Cs2TaBr4I2 (space group I4/mmm) was studied in MACE-MPA-0 (machine-learned potential), where its maximum phonon frequency at Γ (simulation cell) equals 182.1 cm^-1.